- Cr₂S₃ (space group C2/m): r2SCAN+rVV10 DOS effective mass of electrons m_de 2.11 mₑ, electron effective mass in the lightest direction 0.16 mₑ, m*_e along the heaviest axis 19.47 mₑ, splitting between the lowest and next conduction bands at the conduction band minimum 0.73 eV, hole density-of-states effective mass 1.58 mₑ, hole effective mass in the lightest direction 0.68 mₑ